Simulation summary

* Cu2HgIn2Se5 in Cm: r2SCAN0 calculated E_g 1.17 eV
* Bi₂O₂S in Pnnm: r2SCAN hole effective mass m_h* harmonically averaged over directions 0.886 m_0
* GaZnCuIr in I-4m2, (001) in-plane biaxial strain of -1.2%: r2SCAN unit-cell parameter a 3.775 angstrom, c 7.429 angstrom, density ρ 12.26 g/cm3, mean nearest-neighbour distance 2.648 angstrom, distance from zinc to the closest atom in its first coordination shell 2.648 angstrom, distance from zinc to the furthest atom in its first coordination sphere 2.669 angstrom
* PtSnVTe₆ in Cm: HSE06 highest spin moment of any atom 1.987 Bohr magnetons
* Cu₃AlTi in R-3m, ordering with R-3m symmetry, 57% of pairs unlike: PBEsol net magnetization 0.07 μB per atom
* SrYMg4Pt2 in Amm2, +2% uniaxial strain along [100], other dimensions held: HSE03 density of electronic states g(E) within roughly 0.2 eV on either side of the Fermi level 0.476 states/eV per atom
* TiCu₂BaS₄ in I222, under 3 GPa: AM05 hole effective mass m_h* harmonically averaged over directions 0.376 m_0
* YTaGa in P4/nmm: AM05 density of electronic states g(E) within roughly 0.2 eV on either side of the Fermi level 0.759 states/eV per atom
* Pb2HfZrO6 in Fm-3m, on the lattice of Pb2HfTiO6: GW (G0W0@HSE06) calculated E_g 3.38 eV
* C10HgMn2O10 in P-1, at 3 GPa: HSE06 calculated E_g^dir 3.894 eV
* La4PdIrSn8 in Cm: r2SCAN average distance from the Ir site to its 5 nearest neighbors 2.643 angstrom
* PbNiK₂O₄ in P2/m, ferromagnetic (100) planes stacked antiferromagnetically: r2SCAN V/N 14.0 Å^3/atom
* Al₄Cu₂W₃ in C2/m: EAM (force field) V/N 16.3 Å^3/atom
* Ba₃Ge₂Si₂ in Immm, (001) in-plane biaxial strain of +2.25%: r2SCAN distance from germanium to the furthest atom in its first coordination sphere 2.524 angstrom, strain along the (001) plane normal -1.030 %
* Ga₂Mn₆C in Fm-3m: PBEsol+SOC density of electronic states g(E) within roughly 0.2 eV on either side of the Fermi level 0.650 states/eV per atom, highest spin moment of any atom 1.922 Bohr magnetons, largest absolute orbital contribution to an atom's magnetic moment 0.023 Bohr magnetons
* Hf4Si2AsS in P-6m2: LDA V/N 18.1 Å^3/atom